First-principles data

We ran PET-MAD-S 1.6 (machine-learned potential) on SrMg2AsP [No. 67] (superlattice period 2 + 2) and found that its ΔE_f is -1.03 eV/atom.
We ran DFT-r2SCAN on Ta5V5Cu2 [No. 47] (superlattice period 1 + 1) and found that its ΔE_f is 0.13 eV/atom.
When ordered SrSi0.5Ge0.5O3 [No. 123] (superlattice period 1 + 1) is calculated with SCAN (remark: doubtful: it includes the strain energy of another functional's geometry), the ΔE_f is -2.78 eV/atom.
We ran DFT-r2SCAN on WPt2Co [Cmcm] (remark: doubtful: it includes the strain energy of another functional's geometry) and found that its ΔE_f is -0.13 eV/atom.
We ran PET-OMAD-S (machine-learned potential) on Ca2PdIrIn [No. 47] (superlattice period 1 + 1) and found that its ΔE_f is -0.57 eV/atom.
We ran PET-OMat-S (machine-learned potential) on ScInTe2 [No. 164] (superlattice period 1 + 1) and found that its ΔE_f is -0.85 eV/atom.
When Ta2Te2Se3S3 [C2] (2 + 2 superlattice) is calculated with DFT-PBEsol, the ΔE_f is -0.52 eV/atom.
When LaZrCo2SiGe [No. 10] (superlattice period 1 + 1) is calculated with MACE-MPA-0 (machine-learned potential), the ΔE_f is -0.67 eV/atom.